When CaNaPS4 (#11) is calculated with r²SCAN, the hull distance is 0.0 meV/atom, the cohesive energy per atom is 3.86 eV atom⁻¹ and the volumetric mass density is 2.28 g/cm3.